{"formula": "K3BP2", "sg": "C2/c", "case": "(110) surface, 12.3 Å film", "xc": "DFT-PBEsol", "calculated energy band gap [eV]": 1.46}
{"formula": "HfV3In2C2", "sg": "P3m1", "case": "(11-20) surface, 7.6 Å film", "xc": "HISS", "E_vac − EF [eV]": 3.44}
{"formula": "ordered In0.875Al0.125Sb", "sg": "No. 38", "case": "neutral Sb vacancy (site 4 of 4), 32-atom cell, μi = μi(pure element)", "xc": "AM05", "remark": "doubtful: it includes the strain energy of another functional's geometry", "energy of formation [eV]": 2.75}
{"formula": "CsTiTe2", "sg": "C2/c", "xc": "DFT (r2SCAN)", "remark": "doubtful", "electron band mass [m₀]": 1.77}
{"formula": "CoNi2", "sg": "No. 15", "xc": "PBEsol+DMFT", "largest screened d-shell local moment in the paramagnetic phase [Bohr magnetons]": 1.219, "largest equal-time local magnetic moment of any d shell [Bohr magnetons]": 1.735, "mass enhancement m*/m": 2.732}
{"formula": "Co2HfSi2", "sg": "I4/mmm", "case": "Ga substituting for Si, 1 in 10", "xc": "MACE-MPA-0 (machine-learned potential)", "substitution energy E_sub [eV]": 1.20}
{"formula": "AsNbO4", "sg": "No. 7", "case": "neutral As-on-Nb antisite defect, 24-atom cell, μi = μi(pure element)", "xc": "DFT (LDA)", "remark": "doubtful: it includes the strain energy of another functional's geometry", "energy of formation [eV]": 6.39}
{"formula": "ordered In0.75Ga0.25Te0.25S0.75", "sg": "No. 6", "case": "neutral S-on-Te antisite defect, 32-site supercell", "xc": "r2SCANh", "calculated largest spacing between adjacent energy levels near the Fermi level [eV]": 2.042, "calculated HOMO-LUMO gap [eV]": 2.042}
{"formula": "Nb2MoRu", "sg": "No. 225", "case": "neutral Ru vacancy, 32-atom cell, μi = μi(pure element)", "xc": "OFR2", "remark": "doubtful: it includes the strain energy of another functional's geometry", "energy of formation [eV]": 3.06}
{"formula": "CaPdO3", "sg": "No. 182", "case": "Na incorporated on the Ca sublattice, substituted fraction x = 1/6", "xc": "DFT-PBEsol", "remark": "doubtful", "net magnetic moment of the simulation cell (spin only) [Bohr magnetons]": 0.006, "maximum site-projected spin moment [Bohr magnetons]": 0.000}
{"formula": "LaUAs2", "sg": "No. 123", "xc": "DFT-PBEsol", "remark": "without LO-TO splitting", "highest Γ-point phonon frequency [cm-1]": 215}
{"formula": "wurtz-stannite Ag2CdGeS4", "case": "Ga incorporated on the Ag sublattice, substituted fraction x = 1/8", "xc": "BEEF-vdW", "calculated largest spacing between adjacent energy levels near the Fermi level [eV]": 0.927, "calculated HOMO-LUMO gap [eV]": 0.927, "experiment": "undoped Ag2CdGeS4 (orthorhombic): band gap = 2.32 eV"}
{"formula": "BaAg2BiAs", "sg": "P4/nmm", "case": "Rb substituting for Ba, 1 in 8", "xc": "rev-vdW-DF2", "remark": "doubtful", "substitution energy E_sub [eV]": 1.63}
{"formula": "AlBNP (11-20)", "sg": "No. 156", "case": "film 6.3 angstroms in thickness", "xc": "DFT (LDA)", "E_vac − E_CBM [eV]": 3.59}
{"formula": "La2Zn2In (1 0 0)", "sg": "No. 127", "case": "film 7.2 angstroms in thickness", "xc": "N12", "E_vac − EF [eV]": 2.32}
{"formula": "BaMg3", "sg": "No. 225", "xc": "DFT (LDA)", "density of states N(E) averaged over approximately EF ± 0.2 eV [states/eV per atom]": 0.816}